Simulation summary

Al1 As1 Ni1 (F-43m) was studied in r²SCAN, where its density of states within about 0.2 eV of the Fermi energy equals 0.207 states/eV per atom and its average band velocity magnitude at EF equals 5.729 10⁵ m/s.